Simulation summary

amorphous In-Zn-O with In:Zn = 2:1, O atom (neighbours Zn at 1.92 Å (which has 4 O), In at 2.07 Å (5 O), In at 2.10 Å (6 O), In at 2.42 Å (6 O); 1.86 Å from the defect) at an O vacancy (charge +2; the missing O was bonded to 3 In and 1 Zn; nearest metals Zn at 1.9 Å, In at 2.3 Å, In at 2.6 Å, In at 2.7 Å and In at 3.2 Å) by r2SCAN with half a core hole (remark: such values missed their lab check; a learned potential made the glass) → shift of the onset of the O K-edge absorption (relative to the same atom without the defect) 0.47 eV, shift of the centroid of the O K-edge absorption (relative to the same atom without the defect) 0.07 eV
amorphous Ga-Zn-O with Ga:Zn = 5:1, O atom (of a hydroxyl; neighbours Ga at 1.89 Å (which has 4 O), Ga at 1.89 Å (4 O); H at 0.973 Å; 0.97 Å from the defect) at interstitial H (charge +1; as a hydroxyl; nearest metals Ga at 2.4 Å, Ga at 2.4 Å, Ga at 2.8 Å, Ga at 3.0 Å and Ga at 3.1 Å) by r2SCAN with half a core hole (remark: such values missed their lab check; a learned potential made the glass) → shift of the onset of the O K-edge absorption (relative to the same atom without the defect) 2.53 eV, shift of the centroid of the O K-edge absorption (relative to the same atom without the defect) 1.17 eV
In$_{2}$O$_{3}$ with an amorphous structure, O atom (of a hydroxyl; neighbours In at 2.11 Å (which has 6 O), In at 2.20 Å (6 O), In at 2.33 Å (6 O); H at 0.974 Å; 0.97 Å from the defect) at interstitial H (charge +1; as a hydroxyl; nearest metals In at 2.5 Å, In at 2.6 Å, In at 2.6 Å, In at 3.0 Å and In at 3.4 Å) by LAK with a full core hole on r2SCAN geometries (remark: such values missed their lab check; a learned potential made the glass) → shift of the onset of the O K-edge absorption (relative to the same atom without the defect) 2.64 eV, shift of the centroid of the O K-edge absorption (relative to the same atom without the defect) 0.84 eV
amorphous InGaZnO_x (In/Ga/Zn molar ratio 1/2/1), O atom (of a hydroxyl; neighbours Ga at 1.89 Å (which has 5 O), Zn at 2.00 Å (4 O); H at 0.976 Å; 0.98 Å from the defect) at interstitial H (charge +1; as a hydroxyl; nearest metals Ga at 2.4 Å, Zn at 2.6 Å, Ga at 2.7 Å, Ga at 3.3 Å and In at 3.4 Å) by LAK with a full core hole on r2SCAN geometries (remark: such values missed their lab check; a learned potential made the glass) → shift of the onset of the O K-edge absorption (relative to the same atom without the defect) 2.41 eV, shift of the centroid of the O K-edge absorption (relative to the same atom without the defect) 1.01 eV
amorphous In-Zn-O with In:Zn = 1:1, O atom (of a hydroxyl; neighbours Zn at 2.03 Å (which has 5 O), In at 2.27 Å (6 O), In at 2.36 Å (5 O); H at 0.984 Å; 0.98 Å from the defect) at interstitial H (charge +1; as a hydroxyl; nearest metals Zn at 2.5 Å, Zn at 2.6 Å, Zn at 2.6 Å, In at 2.6 Å and In at 2.8 Å) by r2SCAN with a full core hole (remark: such values missed their lab check; a learned potential made the glass) → shift of the onset of the O K-edge absorption (relative to the same atom without the defect) 1.64 eV, shift of the centroid of the O K-edge absorption (relative to the same atom without the defect) 1.10 eV
amorphous In-Ga-O with In:Ga = 1:5, O atom (neighbours Ga at 1.83 Å (which has 4 O), Ga at 1.88 Å (4 O), Ga at 1.92 Å (4 O); 2.42 Å from the defect) at an O vacancy (charge +2; the missing O was bonded to 3 Ga; nearest metals Ga at 2.2 Å, Ga at 2.6 Å, Ga at 2.9 Å, Ga at 3.1 Å and Ga at 3.1 Å) by LAK with a full core hole on r2SCAN geometries (remark: such values missed their lab check; a learned potential made the glass) → shift of the onset of the O K-edge absorption (relative to the same atom without the defect) 0.20 eV, shift of the centroid of the O K-edge absorption (relative to the same atom without the defect) -0.03 eV
amorphous Ga-Zn oxide (Ga:Zn = 2:1), O atom (of a hydroxyl; neighbours Ga at 1.94 Å (which has 4 O), Zn at 2.11 Å (4 O), Zn at 2.14 Å (4 O); H at 0.974 Å; 0.97 Å from the defect) at interstitial H (charge +1; as a hydroxyl; nearest metals Ga at 2.4 Å, Zn at 2.5 Å, Zn at 2.6 Å, Ga at 2.8 Å and Ga at 3.1 Å) by r2SCAN with half a core hole (remark: such values missed their lab check; a learned potential made the glass) → shift of the onset of the O K-edge absorption (relative to the same atom without the defect) 2.44 eV, shift of the centroid of the O K-edge absorption (relative to the same atom without the defect) 1.07 eV
amorphous InGaZnO_x (In/Ga/Zn molar ratio 1/1/2), O atom (of those within 4 Å) whose 1s level changes most at an O vacancy (charge 0) by r2SCAN with half a core hole (remark: such values missed their lab check; a learned potential made the glass; some sites may ionize in a larger cell; some sites aren't minima in HSE06; some sites include a lasting rearrangement of the glass) → shift of the onset of the O K-edge absorption (relative to the same atom without the defect, mean over 32 sites) -0.22 eV, shift of the onset of the O K-edge absorption (relative to the same atom without the defect, lowest of 32 sites) -0.91 eV, shift of the onset of the O K-edge absorption (relative to the same atom without the defect, highest of 32 sites) 0.67 eV, scatter (1σ) of the shift of the onset of the O K-edge absorption (over 32 sites) 0.40 eV, shift of the onset of the O K-edge absorption (relative to the same atom without the defect, mean over the 4 sites where it's bonded to 2 Ga and 1 Zn) -0.25 eV, shift of the onset of the O K-edge absorption (relative to the same atom without the defect, mean over the 3 sites where it's bonded to 1 Ga and 3 Zn) -0.23 eV
low-density amorphous InGaZnO$_{4}$ (5.24 g/cm³), O atom (of a hydroxyl; neighbours In at 2.20 Å (which has 6 O), In at 2.22 Å (6 O), In at 2.22 Å (6 O); H at 0.982 Å; 0.98 Å from the defect) at interstitial H (charge +1; as a hydroxyl; nearest metals Zn at 2.4 Å, Zn at 2.4 Å, In at 2.7 Å, In at 2.7 Å and In at 2.7 Å) by r2SCAN with half a core hole (remark: such values missed their lab check; a learned potential made the glass) → shift of the onset of the O K-edge absorption (relative to the same atom without the defect) 2.44 eV, shift of the centroid of the O K-edge absorption (relative to the same atom without the defect) 1.97 eV
Ga$_{2}$O$_{3}$ with an amorphous structure, O atom (of a hydroxyl; neighbours Ga at 1.96 Å (which has 5 O), Ga at 2.05 Å (6 O), Ga at 2.14 Å (5 O); H at 0.992 Å; 0.99 Å from the defect) at interstitial H (charge +1; as a hydroxyl; nearest metals Ga at 2.4 Å, Ga at 2.4 Å, Ga at 2.5 Å, Ga at 2.5 Å and Ga at 2.6 Å) by r2SCAN with a full core hole (remark: such values missed their lab check; a learned potential made the glass) → shift of the onset of the O K-edge absorption (relative to the same atom without the defect) 1.86 eV, shift of the centroid of the O K-edge absorption (relative to the same atom without the defect) 0.66 eV
amorphous In-Ga-O with In:Ga = 1:2, O atom (neighbours Ga at 1.82 Å (which has 4 O), Ga at 1.94 Å (5 O), Ga at 1.96 Å (5 O); 2.17 Å from the defect) at an O vacancy (charge +2; the missing O was bonded to 2 In and 1 Ga; nearest metals Ga at 2.1 Å, In at 2.2 Å, In at 2.4 Å, Ga at 2.9 Å and Ga at 3.4 Å) by r2SCAN with a full core hole (remark: such values missed their lab check; a learned potential made the glass) → shift of the onset of the O K-edge absorption (relative to the same atom without the defect) 0.22 eV, shift of the centroid of the O K-edge absorption (relative to the same atom without the defect) -0.03 eV
amorphous In-Ga-O with In:Ga = 2:1, O atom (neighbours Ga at 1.81 Å (which has 4 O), In at 2.05 Å (6 O), In at 2.08 Å (6 O); 3.52 Å from the defect) at an O vacancy (charge +2; the missing O was bonded to 2 In and 1 Ga; nearest metals Ga at 1.9 Å, In at 2.5 Å, In at 2.8 Å, In at 3.2 Å and In at 3.6 Å) by r2SCAN with a full core hole (remark: such values missed their lab check; a learned potential made the glass; includes a lasting rearrangement of the glass) → shift of the onset of the O K-edge absorption (relative to the same atom without the defect) -0.35 eV, shift of the centroid of the O K-edge absorption (relative to the same atom without the defect) 0.39 eV